{"formula": "wurtzite-derived Mg₂PN₃", "case": "under biaxial strain of -2% in the (100) plane", "xc": "r2SCAN meta-GGA", "remark": "without LO-TO splitting", "highest phonon wavenumber at q = 0 (without LO–TO splitting) [cm⁻¹]": 1017}
{"formula": "LaNiAl₄Ge₂", "sg": "R-3m", "case": "under biaxial strain of +1% in the (0001) plane", "xc": "v2-sregTM", "average DOS within approximately ±0.2 eV of the Fermi level [states/eV per atom]": 0.230}